DFT results

atomic Pt on Si-terminated PtSi(011) (b < a < c setting) with 10.1 Si per nm² preadsorbed (1.58 nm² cell) was studied in rev-vdW-DF2 (remark: the surface itself rearranges), where its shortest bond from adsorbate Pt to surface Si equals 2.32 Å and its shortest bond from adsorbate Pt to surface Pt equals 2.82 Å.